Computed values

With DFT-PBE, we obtain for the (11-20) surface of ordered In0.4Ga0.2Al0.4As [#160] (t_film = 4.2 Å) an ionization potential of 5.35 eV.
Calculations on the (001) surface of lithium metaniobate (LiNbO3) [#15] (t_film = 19.6 Å) with PBE0@PBE yield an ionization potential of 7.84 eV.
With PBE+D3(BJ), we obtain for the (11-20) surface of rhombohedral tetraaluminium tricarbide [#166] (t_film = 6.7 Å) an ionization potential of 4.74 eV.
With DFT-r2SCAN, we obtain for the (110) surface of Cs2YAgF6 [Fm-3m] (6.6 Å film) an ionization potential of 6.40 eV.